Compound & Symmetry & Functional & Result \\
\hline
triclinic C$_{10}$H$_{10}$Br$_{6}$N$_{2}$O$_{2}$U & P$\bar{1}$ & r²SCAN+rVV10 shifted to the HSE06 gap & refractive index at 589 nm (at 26° from a) 1.69; refractive index at 589 nm (at 47° from b) 1.85; refractive index at 589 nm (at 43° from b) 2.00 \\
tetragonal cesium rubidium tin bromide Cs$_{2}$RbSn$_{2}$Br$_{7}$ & I4/mmm & r²SCAN+rVV10 shifted to the HSE06 gap & refractive index at 589 nm (across c) 2.56; refractive index at 589 nm (along c) 2.32 \\
K3CrRh2Se6 & C2/m & r²SCAN shifted to the HSE06 gap & refractive index at 589 nm (perpendicular to the ab plane) 2.99; refractive index at 589 nm (at 31° from a) 3.91; refractive index at 589 nm (at 31° from b) 3.92 \\
C9H18N2O3S & P21 & r²SCAN+rVV10 shifted to the HSE06 gap & refractive index at 589 nm (along b) 1.64; refractive index at 589 nm (at 29° from c) 1.65; refractive index at 589 nm (at 33° from a) 1.67 \\